first transition state in the aqueous cleavage of the Hf-N bond of Hf(OH)3-NHHf(OH)3 (a cluster model of the oxidised surface of a nitride of Hf) by H3PO4, 3 further explicit waters, etchant at 1 mol/L, a path on which the metal first binds the new group; at this point: Hf-O forms by ωB97M-V/SMD//B3LYP-D4 => Hf-N Wiberg bond order (bond to the leaving group) 0.48, IAO-derived charge of the hafnium center 1.80 e, leaving N atom charge (IAO) -0.98 e, WBI(Hf–O, forming) 0.04
first transition state in the aqueous cleavage of the Hf-N bond of Hf(OH)3-NHHf(OH)3 (a cluster model of the oxidised surface of a nitride of Hf) by H2O2 (keeping its O-O bond), 3 further explicit waters, etchant at 1 mol/L, a path on which the metal first binds the new group; at this point: Hf-O forms and H transfer by ωB97M-V/SMD//B3LYP-D4 => Hf-N Wiberg bond order (bond to the leaving group) 0.51, IAO-derived charge of the hafnium center 1.80 e, leaving N atom charge (IAO) -0.98 e, WBI(Hf–O, forming) 0.06
the third transition state in the aqueous cleavage of the Hf-N bond of Hf(OH)3-NH2 (a cluster model of the oxidised surface of a nitride of Hf) by HF2⁻, 3 further explicit waters, etchant at 1 mol/L, a path on which the metal first binds the new group; at this point: Hf-N breaks by ωB97M-V/SMD//B3LYP-D4 => Hf-N Wiberg bond order (bond to the leaving group) 0.07, IAO-derived charge of the hafnium center 1.82 e, leaving N atom charge (IAO) -0.84 e
the transition state in the aqueous cleavage of the Hf-N bond of Hf(OH)3-NH2 (a cluster model of the oxidised surface of a nitride of Hf) by water, 3 further explicit waters, in pure water, hydrolysis; at this point: Hf-N breaks by ωB97M-V/SMD//B3LYP-D4 => Hf-N Wiberg bond order (bond to the leaving group) 0.06, IAO-derived charge of the hafnium center 1.79 e, leaving N atom charge (IAO) -0.85 e